With PET-MAD-S 1.6 (machine-learned potential), we obtain for Sn2Pb3S3Se2 (R-3m) an arithmetic mean of the Voigt and Reuss shear moduli of 25.47 GPa, a Young's modulus E in the Hill approximation of 65.75 GPa, an elastic stiffness c11 of 85.38 GPa, an elastic stiffness c12 of 30.41 GPa, an elastic stiffness c13 of 41.96 GPa and an elastic stiffness c33 of 72.08 GPa.